Simulation summary

According to rev-vdW-DF2, SiBr2CH3* → SiBrCH3* + Br* on the Si-terminated Mo3Si(110) surface has a Si-Br distance in the transition state (breaking bond) of 3.23 Å, a magnitude of the transition state's imaginary frequency (rigid slab) of 82 cm-1, a net Bader charge on the adsorbate in the transition state of -0.49 e and a zero-point correction to the forward barrier of -0.02 eV.
At the rev-vdW-DF2 level, Br loss from SiBr2Cl* to give SiBrCl* and Br* on Si-terminated C49-TiSi2(021) (a axis shortest, b axis longest) shows a Si-Br distance in the transition state (breaking bond) of 3.44 Å, a magnitude of the transition state's imaginary frequency (rigid slab) of 88 cm-1, a net Bader charge on the adsorbate in the transition state of -0.85 e and a zero-point correction to the forward barrier of -0.02 eV.